First-principles data

Crystal, Symmetry, System, Functional, Remark, Result
PtNi2CuAl4, P4mm, "Cd substituting for Al (next to 6 Al and 8 Ni), 1 in 16", mBEEF, -, DOS near EF (about ±0.4 eV) 0.342 states/eV per atom
W2Co2NiRh, C2, -, HSE12s, -, DOS near EF (about ±0.4 eV) 0.544 states/eV per atom
In2Ti8C3N3, P-3m1, -, mTASK, -, DOS near EF (about ±0.4 eV) 0.295 states/eV per atom
thallium gold selenide (TlAuSe), C2/m, "As(Se) defect, 1 out of 12", DFT-HSE06, "doubtful: the average over energy may be far from the value at the Fermi level itself, and can even change the other way", DOS near EF (about ±0.4 eV) 0.104 states/eV per atom
Pt2CuAl intermetallic, P4/mmm, "Ga(Cu) defect, 1 out of 8", DFT (LDA), -, DOS near EF (about ±0.4 eV) 0.218 states/eV per atom
ordered Y4Ge2.5Sn0.5, I-4, "As(Ge) defect (site 1 of 2), 1 out of 10", r2SCAN+SOC, -, DOS near EF (about ±0.4 eV) 0.523 states/eV per atom
Be17Zr2 intermetallic, R-3m, "Na(Zr) defect, 1 out of 4", vdW-DF3-opt1, -, DOS near EF (about ±0.4 eV) 0.180 states/eV per atom
Co2Cu5, R-3m, -, v2-sregTM, -, DOS near EF (about ±0.4 eV) 0.495 states/eV per atom; spin polarisation near the Fermi level -38.81 %; maximum local spin moment 1.696 Bohr magnetons
La2Pd4Ga3Al, P-4m2, -, DFT-r2SCAN, -, DOS near EF (about ±0.4 eV) 0.648 states/eV per atom
Y4SbAsSe2, P2/m, "W(Sb) defect, 1 out of 4", MS0, -, DOS near EF (about ±0.4 eV) 0.451 states/eV per atom
ruthenium diboride, Pmmn, "Ga(Ru) defect, 1 out of 8", DFT (LDA), -, DOS near EF (about ±0.4 eV) 0.281 states/eV per atom
MnPt2Cu5 intermetallic, Pbam, "neutral V(Mn) defect, 32-atom simulation cell", DFT-PBEsol, -, DOS near EF (about ±0.4 eV) 0.413 states/eV per atom; spin polarisation near the Fermi level 1.46 %; net spin magnetisation per cell 4.387 Bohr magnetons; maximum local spin moment 3.691 Bohr magnetons